β-phase Si3N4 (0001) surface functionalized with NH2 at 6.0 groups/nm² and NH at 6.0 groups/nm², etch step (*N)2(*NH)SiBr + HF(g) → (*N)2SiBrF···*NH2 (HF adding across the Si-N back bond (to *NH)), cell area 1.50 nm² by HSE06-D3(BJ)//r²SCAN+rVV10 (remark: not checked against measurements; other bonds change too; the product isn't quite the equation's) => reaction energy (from the separated reactants to the product) -0.79 eV
H_i defect in amorphous In-Zn oxide, cation ratio In:Zn = 1:3 by HSE (remark: a learned potential made the glass; not checked against measurements; the RPA puts such levels lower in energy) => standard deviation over samples of the transition level (+1/-1, between each charge's most stable site, counting only the hydride at -1) 0.10 eV
the aqueous cleavage of the Si-O bond of SiF2-O in the ring SiF2O(SiH2O) (a cluster model of strained SiO2) by water, 3 further explicit waters, in pure water, associative path by PBE0-D3(BJ)/SMD//B3LYP-D4 (remark: this method missed its lab check; no saddle was found, so a constrained structure stands in for it; in ωB97M-V/SMD it lies below a neighboring minimum, so is no barrier from that side) => Gibbs energy of the first transition state relative to the separated reactants (Si-O forms, 25 °C) 23.8 kJ/mol
aqueous species TiO(OH)4²⁻, distorted square pyramidal, S = 0 by ωB97M-V/SMD//B3LYP-D4 with no outer waters => HOMO energy -9.568 eV, LUMO energy (may be a diffuse state) 0.931 eV, continuum solvation energy -952.8 kJ/mol, dipole moment (about the center of mass) 0.62 D
the gas-phase dissociation Rh(O)H⁻ → RhO⁻ + H by ωB97M-V//ωB97X-D3(BJ) (remark: not checked against measurements; a ground state's spin is unsure) => dissociation energy at 0 K 3.01 eV
bare Cu(111) versus methylated amorphous SiO2 (a model of SiOCH), with 2.8 Si-CH3 and 1.4 OH per nm², initial uptake of bis(cyclopentadienyl)ruthenium after the inhibitor bis(dimethylamino)dimethylsilane (100 Pa; a layer with a one-molecule gap in each cell wherever it stays, which leaves SiOCH with none), precursor at 10 Pa by transition-state theory on optB88-vdW//r²SCAN+rVV10 (no better than guessing on published processes) (remark: r2SCAN+rVV10 missed its lab check on sticking probabilities; first steps on ideal surfaces, not a film's selectivity; one patch of a glass that a learned potential made; the slab may have a lower form; this approach missed its lab check on selectivity; uptake on Cu(111) may be too high; uptake on SiOCH may be too low) => log10 of the uptake rate on Cu(111) over that on SiOCH (150 °C) 11.2, log10 of the uptake rate on Cu(111) over that on SiOCH (250 °C) 8.3, log10 of the uptake rate on Cu(111) over that on SiOCH (350 °C) 6.5
indium-doped Si3Ge (P-4m2) containing 2.5×10²⁰ cm⁻³ of substitutional In_Si (0.694% of that sublattice), ordered alloy, periodic array of neutral dopants, site beside 2 Si and 2 Ge, at the undoped r2SCAN lattice, site symmetry mm2, no spin-orbit coupling by LAK on r²SCAN geometries (remark: not checked against measurements; another form is close in energy, and other methods may prefer it) => energy of the conduction valley at 0.33 of the way from Γ to Z relative to the band edge (undoped host) 0.156 eV, change on doping in the energy of the conduction valley at 0.33 of the way from Γ to Z relative to the band edge -0.003 eV
CuAu-I ordered In0.5Ga0.5As, As_In defect, ordered alloy, lowest-energy configuration for each charge state by HSE (remark: not checked against measurements) => change in formation energy at a hydrostatic volume change of -1.5% (charge +1, Fermi level at the valence band top) -10 meV, change in formation energy at a hydrostatic volume change of +1.5% (charge +1, Fermi level at the valence band top) 8 meV, change in formation energy at -2% biaxial strain in the (001) plane (charge +1, Fermi level at the valence band top) 53 meV, change in formation energy at +2% biaxial strain in the (001) plane (charge +1, Fermi level at the valence band top) -23 meV, change in formation energy at -1% strain under uniaxial stress along [100] of the tetragonal cell (charge +1, Fermi level at the valence band top) 50 meV, change in formation energy at +1% strain under uniaxial stress along [100] of the tetragonal cell (charge +1, Fermi level at the valence band top) 19 meV
protonolysis reaction SiH(CH3)3(g) + HI(g) → SiI(CH3)3(g) + H2(g) by ωB97M-V//ωB97X-D3(BJ) => Eckart tunneling factor at the highest transition state (100 °C) 1.2, Eckart tunneling factor at the highest transition state (200 °C) 1.1, Eckart tunneling factor at the highest transition state (300 °C) 1.1, Eckart tunneling factor at the highest transition state (400 °C) 1
the aqueous cleavage of the Si-Si bond of Si(AsH2)(SiH3)(OH)-SiH3 (a cluster model of silicon with arsenic) by HF, 3 further explicit waters, etchant at 1 mol/L, associative path by ωB97M-V/C-PCM//B3LYP-D4 (remark: this method missed its lab check; the change with temperature is unreliable) => log10 of the Eyring rate per bond in s⁻¹ (80 °C, 1 mol/L of etchant) -4.6
gaseous InH(NH2)⁺, singlet, cation of: amidohydridoindium by ωB97X-D3(BJ) (remark: a structure keeps a stray imaginary mode) => zero-point energy 0.834 eV, highest harmonic wavenumber 3701 cm-1
zinc-blende gallium monoarsenide, (V_Ga + H_i) complex, charge -1, spin 1/2, about Cs symmetry, nucleus: As with 4 Ga at 2.45 to 2.49 Å, 4.16 Å from the atom with the most spin, mean of 2 alike by PBEsol on HSE06 geometries (remark: probably depends on the cell's size; the isotropic part lacks core polarization; in a test radical the isotropic part was over 25% off the all-electron value) => isotropic ⁷⁵As hyperfine coupling a 12.6 MHz, axial ⁷⁵As hyperfine coupling b (A∥ = a + 2b) 14.4 MHz
wurtzite AlN containing 25 at.% scandium relative to total cations, (0001) film, in-plane biaxial strain -1%, a single quasi-random Al36Sc12N48 configuration by r²SCAN (remark: not checked against measurements) => longitudinal sound speed along c at open circuit 9.59 km/s
hydroxylated α-Al2O3(0001), with 15.3 bridging OH per nm², reaction O-H* + O-MoCl4* → (O)2MoCl3* + HCl (later ligand exchange; following O-H* + MoCl5 → O-MoCl4* + HCl; the grafted Mo is bonded to one O of the surface), 1.37 nm² cell by RPBE//r²SCAN+rVV10 (remark: r2SCAN+rVV10 missed its lab check on barriers; other bonds change too) => reverse barrier (from the adsorbed products) 1.10 eV
C–Xe pair (neutral atoms, isolated), lowest-energy electronic solution found, head-on encounter, energy as ECM by scalar-relativistic ωB97M-V (remark: not checked against measurements) => distance of closest approach (at 1000 eV) 0.4402 Å, distance of closest approach (at 3000 eV) 0.2775 Å
clean (2 × 1) Ge(001) surface, band of the Ge-H stretch of GeH bonded to three Ge (one mode per cell) at the reacting site after the step Si2H6(g) → Si2H5* + H* (at neighbouring atoms of two dimers in one row (bare Ge and bare Ge)), 2.6 nm² surface cell by GGA-PBEsol (remark: the product may have lower forms) => harmonic wavenumber 1959 cm-1
Ti–Y pair (neutral atoms, isolated), lowest state found, classical two-body scattering using the repulsive portion of V(R), COM collision energy by scalar-relativistic LDA (remark: not checked against measurements) => momentum-transfer cross section (at 100 eV) 3.93 Å², momentum-transfer cross section (at 300 eV) 2.45 Å², momentum-transfer cross section (at 1000 eV) 1.30 Å², momentum-transfer cross section (at 3000 eV) 0.635 Å²
MoOF4(ads) on Mo(110) by RPBE//rev-vdW-DF2 (remark: the same calculation in rev-vdW-DF2 missed its lab check on binding energies) => harmonic free energy of adsorption at 10 Pa (200 °C) -0.64 eV, harmonic free energy of adsorption at 10 Pa (300 °C) -0.36 eV, harmonic free energy of adsorption at 10 Pa (400 °C) -0.09 eV
Si(110) substrate with a SiO2 interfacial layer (IL) under HfO2, interface 1, the upper (110) face of Si against SiO2 by r²SCAN (remark: one small model of the interface; the same calculation in HSE06 missed its lab check) => valence band offset (VBM of Si less that of amorphous SiO2) 2.96 eV, conduction band offset (CBM of amorphous SiO2 less that of Si) 2.64 eV
Sb-doped ZnO (P63mc, 2.78% of Zn sites substituted, 1.2×10²¹ cm⁻³), periodically repeated neutral impurity with 3m point symmetry, at the pure host's r2SCAN lattice constants by r²SCAN (remark: not checked against measurements; another form is close in energy, and other methods may prefer it) => mean nearest-neighbor distance of Sb 2.161 Å, shortest nearest-neighbor distance of Sb 2.040 Å, longest nearest-neighbor distance of Sb 2.524 Å, displacement of Sb from the lattice site 0.17 Å, mean nearest-neighbor distance of the replaced atom in the undoped host 1.973 Å, mean linear lattice strain if the cell were freed 0.495 %
clean W(110) surface, reaction [C4H12NSi]* + Zr(NMe2)4 → NMe2* + [C4H12NSi]Zr(NMe2)3* (Zr(NMe2)4 = tetrakis(dimethylamido)zirconium) at a full inhibitor layer of bis(dimethylamino)dimethylsilane (bound by SiMe2(NMe2)2 → SiC4H12N* + C2H6N*; 1.3 per nm²), 1.48 nm² surface unit cell, gas-phase pressure of 10 Pa by transition-state theory on optB88-vdW//r²SCAN+rVV10 (remark: not checked against measurements; from a constrained structure, not a true saddle; the final products' energy is unknown; with estimated vibrations) => log10 of the net rate per site in s⁻¹, ignoring competing reactions (150 °C) -32.0, log10 of the net rate per site in s⁻¹, ignoring competing reactions (250 °C) -27.2, log10 of the net rate per site in s⁻¹, ignoring competing reactions (350 °C) -24.0
adatom of nitrogen on the ZrSi2(021) surface terminated by silicon atoms, axes c < a < b, 1.6 N atoms/nm², most stable site by RPBE on rescaled rev-vdW-DF2 geometries (remark: the same calculation in rev-vdW-DF2 missed its lab check on pure metals) => adsorption energy (N taken from gaseous NH3 minus 3/2 H2, negative if exothermic) 0.16 eV
amorphous InGaZnO4 (cooled at 270 K/ps), Zn atom (bonded to 4 O; 2.89 Å from the defect) at interstitial H (charge -1; as a hydroxyl; nearest metals Ga at 2.2 Å, In at 2.6 Å, In at 2.6 Å, Zn at 2.9 Å and In at 3.4 Å) by r²SCAN (remark: such values missed their lab check; a learned potential made the glass; it may ionize in a larger cell; metals trap two of the electrons, and in HSE06 such forms are almost never as stable as charge +1) => quadrupole coupling C_Q of ⁶⁷Zn -12.6 MHz, field-gradient asymmetry η 0.65
a shorted capacitor of tetragonal (P4mm) BaTiO3 (001) between Al(001) electrodes, 16 cation planes thick, ending in TiO2 below and BaO above, fcc Al strained to fit the film, abrupt single-domain model, polarized toward the top interface, polarity named as it started by spin-polarized r²SCAN+rVV10 on geometries relaxed without spin (remark: the same calculation in HSE06 missed its lab check; the film lost most of its polarization as it relaxed; an electrode reconstructed; carriers spilled into the film in r2SCAN+rVV10, so barriers and fields reflect a pinned band edge, not the interface; rough, as the potential in the film isn't linear) => electron barrier (interface that the polarization points away from) -0.19 eV, electron barrier (interface that the polarization points toward) -0.55 eV, hole barrier (interface that the polarization points away from) 2.34 eV, hole barrier (interface that the polarization points toward) 2.70 eV